V5Si3 on Si(110), with segregated S
functional: r²SCAN
interface energy: 1.23 J/m²

hexagonal ScB2 (10-11)/rhombohedral Fe2O3 (0001)
functional: r²SCAN+rVV10
shortest distance across: 1.45 Å
interface dipole: 0.34 eV

Au3In on Ge(001)
functional: r²SCAN with HSE06 band edges
remark: this method failed its lab check
electron barrier: 0.67 eV
hole barrier: -0.02 eV

BePd/GaN (0001) Schottky contact
functional: r²SCAN
interface energy: 0.77 J/m²

hexagonal ScAl3C3 (0001)/cubic Si (111) heterointerface
functional: r²SCAN+rVV10 with HSE06 band edges
valence offset (film less substrate): 0.62 eV
conduction offset (film less substrate): 0.24 eV

4H-SiC covered by a-Al2Ti2O7
functional: dielectric-dependent PBE0
remark: a learned potential made the glass
calculated insulator gap: 5.571 eV

Fd-3m LaPt2(111) on P212121 ZnO2H2(010)
functional: r²SCAN+rVV10
shortest distance across: 2.43 Å
interface dipole: -0.83 eV

CaHf0.25Ti0.75O3/SrTiO3 on CaHf0.25Ti0.75O3(001)
functional: a dielectric-dependent hybrid + SOC
hole barrier from the first layer into the second: -0.270 eV
calculated first layer's gap: 4.083 eV
calculated second layer's gap: 3.536 eV

tetragonal Bi2O2Se (103)/tetragonal Cs2HgO2 (101) heterointerface
functional: r²SCAN+rVV10 with HSE06 band edges
valence offset (film less substrate): 1.61 eV

crystalline HfZr on amorphous HfSiO4 with 4.5 O/nm² between them
functional: r²SCAN with HSE06 band edges
remark: a learned potential made the glass; doubtful
hole barrier: 4.997 eV

P6/mmm YCu5(0001) on Pnnm RuP2(010)
functional: r²SCAN+rVV10 with HSE06 band edges
remark: this method failed a lab check: a barrier's change between two metals on one substrate
electron barrier: -0.01 eV
hole barrier: 1.05 eV

RuAl/GaAs (001) Schottky contact
functional: r²SCAN
interface energy: 1.05 J/m²

monoclinic CuAl (001)/tetragonal BaO2 (001)
functional: r²SCAN+rVV10
shortest distance across: 1.71 Å
interface dipole: -0.75 eV

I-42m Cu2WS4(001) on Pnma BaCO3(101)
functional: r²SCAN+rVV10
work of separation: 0.26 J/m²
shortest distance across: 3.00 Å
interface dipole: 0.14 eV

a-HfO2 with a CaSi3 metal gate
functional: r²SCAN with HSE06 band edges
remark: a learned potential made the glass; doubtful
hole barrier: 4.55 eV

Cu (111) on Ta2Si (112)
functional: r²SCAN+rVV10
work of separation: 3.65 J/m²
work of adhesion (at most twice the metal's surface energy): 3.65 J/m²
contact angle: 14 degrees
spacing: 1.90 Å